First-principles data

At the hybrid DFT (HSE06) level, trigonal SnGeSi$_4$ [P3m1] (at 1 GPa) shows a calculated E$_g$ of 0.66 eV.
At the TASK level, trigonal Bi$_2$RaO$_6$ [P$\bar{3}$1m] shows a calculated E$_g$ of 2.26 eV.
At the AM05 level, cubic AlSr$_2$AsO$_6$ [Fm$\bar{3}$m] shows a calculated E$_g$ of 1.51 eV.
At the HSE03 level, monoclinic indium orthotantalate [C2/m] (on the lattice of InVO4) shows a calculated E$_g$ of 5.12 eV.
According to r2SCAN+D3(BJ), tetragonal magnesium indium selenide [I$\bar{4}$2m] (+0.8% biaxial strain in the (110) plane) has a calculated E$_g$ of 1.51 eV.
According to hybrid DFT (HSE06), LuRhAu2 [P4/mmm] has a calculated E$_g$ of 0.00 eV.
In the lab, TaGe0.5Si1.5 (alloy) shows a band gap of 0 eV (metallic, no gap). According to hybrid DFT (HSE06), orthorhombic ordered TaGe$_{0.5}$Si$_{1.5}$ [Amm2] has a calculated E$_g$ of 0.00 eV.
At the hybrid DFT (HSE06) level, RbK2InCl4 [P2/m] (+0.75% biaxial strain in the (001) plane) shows a calculated E$_g$ of 4.31 eV.
At the HSE12s level, hexagonal Cu$_4$Ti$_3$Ge$_2$ [P$\bar{6}$2m] shows a calculated E$_g$ of 0.00 eV.
Experiment gives unstrained MoN (phase not stated) a band gap of 0 eV (a metal, no gap). At the hybrid DFT (HSE06) level, MoN [P63/mmc] (-0.75% uniaxial strain along [0001]) shows a calculated E$_g$ of 0.00 eV.
According to rev-vdW-DF2, Rb2KIrF6 [Fm-3m] has a calculated E$_g$ of 2.39 eV.
According to hybrid DFT (HSE06), tetragonal Ag$_5$MgSr [I$\bar{4}$m2] (+0.75% uniaxial strain along [001]) has a calculated E$_g$ of 0.00 eV.
At the DFT (r2SCAN) level, cubic GaV$_6$Sb [Pm$\bar{3}$] (on the lattice of V6SnSb) shows a calculated E$_g$ of 0.00 eV.
At the SOGGA11-X level, rhombohedral IrKS$_2$ [R3m] (+3% uniaxial strain along [0001]) shows a calculated E$_g$ of 4.36 eV.
Experimentally, WSe2 (2H, P63/mmc) has a band gap of 1.2 eV (bulk, indirect). At the TM level, 3R-tungsten(IV) selenide shows a calculated E$_g$ of 1.07 eV.
According to hybrid DFT (HSE06), SrLa2Au [P4mm] has a calculated E$_g$ of 0.00 eV.
According to hybrid DFT (HSE06), cubic GaYF$_6$ [Fm$\bar{3}$m] (-1% biaxial strain in the (001) plane) has a calculated E$_g$ of 9.11 eV.
According to hybrid DFT (HSE06), TlO3Br [R3m] has a calculated E$_g$ of 4.79 eV.
At the HSE12s level, tetragonal In$_2$ZnTi$_3$ [P4/mmm] shows a calculated E$_g$ of 0.00 eV.
According to GW (G0W0@PBEsol), Ga4Te3Se [Pm] (remark: doubtful: a single step from semilocal orbitals may not be sound here) has a calculated E$_g$ of 0.22 eV.
According to DFT (LDA), tetragonal Ga$_3$Os [P4$_2$/mnm] (-2.4% biaxial strain in the (001) plane) has a calculated E$_g$ of 0.55 eV.
According to N12-SX, monoclinic ordered InTa$_{0.5}$Nb$_{0.5}$O$_4$ [P2] (+1.5% biaxial strain in the (010) plane, other dimensions held) has a calculated E$_g$ of 4.95 eV.
At the DFT (r2SCAN) level, Au3Sn2Pb [R32] shows a calculated E$_g$ of 0.00 eV.
At the hybrid DFT (HSE06) level, cubic NbRhBa$_2$O$_6$ [Fm$\bar{3}$m] shows a calculated E$_g$ of 2.87 eV.